Formula; System; Functional; Remark; Result
reaction Rh(C2H4)2(Cp)* + O* → Rh(cyclo[CCHCHCHCH])(C2H4)2* + OH* on Rh(111) precovered with 10.2 O per nm²; simulation cell of 1.57 nm² in the surface plane; RPBE//rev-vdW-DF2; "it binds differently on the clean surface; the clean surface's cell may differ in width"; energy of the transition state less that on the clean surface, both relative to the gas 1.21 eV
beta-Si3N4; H substitutional on N, neutral defect at the N site (Wyckoff 2c, threefold axis), with H relaxing away from the lattice site; DFT-HSE06; "its small supercell probably lowers the symmetry; rough, as an atom is too loosely held to be harmonic"; "stretching force constant between H and Si (the nearest Si among the neighbors of H and of its starting site) 20.1 eV/Å²; stretching force constant between H and Si (the 2nd nearest Si among the neighbors of H and of its starting site) 0.1 eV/Å²; stretching force constant between H and Si (the 3rd nearest Si among the neighbors of H and of its starting site) 0.7 eV/Å²; stretching force constant between H and N (the nearest N among the neighbors of H and of its starting site) 2.2 eV/Å²; stretching force constant between H and N (the 2nd to 3rd nearest N among the neighbors of H and of its starting site) 1.9 eV/Å²"
AlMe2Cl adsorbed on bare amorphous Al2O3; coverage 0.90 per nm², reacted: split into AlC2H6 (on Al and O) and Cl (on Al), 1 Al-Cl bond opened; RPBE-D3//r2SCAN+rVV10; "not checked against measurements; one small patch, and a learned potential made the glass; counts from the monomer, though the vapour can be largely dimers; other products may be lower"; reactive adsorption energy from the gas (negative if exothermic) -2.75 eV
O vacancy near the amorphous Al2O3/amorphous SiO2 interface; 0.6 Å into the a-Al2O3 from interface 1; TASK; "one site in one model; a metastable level in HSE06; the same calculation in HSE06 missed its lab check"; transition level above valence band of amorphous Al2O3 (+1/0) 1.49 eV
polar orthorhombic (Pca21) ZrO2 with La on 12.5% of the cation sites and F on 6.25% of the anion sites; stress-free, one Zr28La4O60F4 SQS, homogeneous ferroelectric reversal, oxygen shifting across the cation planes via the Pbcm phase; DFT (LDA); not checked against measurements; "switching barrier 132.8 meV per formula unit; energy of the reversed state relative to the start, with the dopants left in place 14.2 meV per formula unit; spontaneous polarization (half the charge switched along c) 67.0 μC/cm²"
amorphous SiO2 film surface with an areal OH density of 4.1/nm²; "reaction O-H* + MoCl5 → O-MoCl4* + HCl at a full inhibitor layer of ethanol (bound by EtOH + OH* → C2H5O* + H2O; 3.4 per nm²), lateral cell area 1.45 nm², under 10 Pa of gas"; transition-state theory on optB88-vdW//r2SCAN+rVV10; "not checked against measurements; one patch of a glass that a learned potential made; the slab has a lower form; with estimated vibrations"; log10 of the rate constant of the reaction from the adsorbed state in s⁻¹ (400 °C) -1.4
cubic AlSb; Te substitutional on Sb, charge state +1; DFT-PBEsol; -; "distance from Te to Al (the 4 nearest Al) 2.76 Å; stretching force constant between Te and Al (the 4 nearest Al) 2.9 eV/Å²"
bare Ru(0001) surface; isopropanol adsorbed, lateral cell area: 1.01 nm²; RPBE//r2SCAN+rVV10; not checked against measurements; molecular adsorption energy (negative if bound) 0.03 eV
hydroxylated rutile SnO2(110) with 4.7 terminal OH and 4.7 bridging OH per nm², with H2 adsorbed; adsorbed without dissociation, 0.78/nm²; r2SCAN+rVV10; "not checked against measurements; depends on the slab's thickness"; adsorption energy (negative if bound) -0.07 eV
Ni-substituted Al3Ti(110) (Al-terminated, one Al → Ni, site depth 1.1 Å); -; RPBE on rescaled rev-vdW-DF2 geometries; the same calculation in rev-vdW-DF2 missed its lab check on pure metals; "substitution energy (Ni taken from ferromagnetic solid Ni, Al returned to solid Al) 0.56 eV; segregation energy (from the like site 4.0 Å deep, negative if this site is favored) -0.29 eV"
amorphous indium gallium oxide with an atomic In:Ga ratio of 3:1; "O atom (bonded to 2 In and 1 Ga; to 3 In and 1 Ga without the defect; 2.84 Å from the defect) at an O vacancy holding one H (charge -1; as H on metal; the missing O was bonded to 2 In and 1 Ga; nearest metals In at 2.0 Å, In at 2.0 Å, In at 3.4 Å, In at 3.4 Å and In at 3.5 Å)"; DFT-r2SCAN; "not checked against measurements; a learned potential made the glass; metals trap two of the electrons, and in HSE06 such forms are almost never as stable as charge +1; without the cell's charged background, about 0.2 eV higher per unit of positive charge; with the core hole its sign may differ"; "initial-state O 1s binding-energy shift (relative to its element's mean in the defect-free film) -0.18 eV; initial-state O 1s binding-energy shift (relative to the same atom without the defect) -0.14 eV"
Mo(CH2CHCH2)(CO) adsorbed on Mo(111); -; r2SCAN+rVV10//rev-vdW-DF2; the same calculation in rev-vdW-DF2 missed its lab check; formation energy (against Mo(s), CH4(g), H2O(g) and H2(g)) 2.61 eV